| Formula | Symmetry | Case | Theory | Remark | Result |
|---|---|---|---|---|---|
| CdGd3O | R-3m | ε_[0001] = -3%, uniaxial | HISS | - | largest atomic spin magnetic moment 7.071 Bohr magnetons |
| Ge2MnO5 | P-1 | - | SCAN | not the ground state | largest atomic spin magnetic moment 4.563 Bohr magnetons |
| AmBrO | - | two-dimensional crystal, +0.75% in-plane biaxial strain | r²SCAN | - | largest atomic spin magnetic moment 5.430 Bohr magnetons; strain-induced change in total energy 1.070 meV atom⁻¹; average in-plane stress (tensile positive) 0.905 N/m |
| PbS3V | Cmc21 | FM spin arrangement | r²SCAN | - | largest atomic spin magnetic moment 1.006 Bohr magnetons |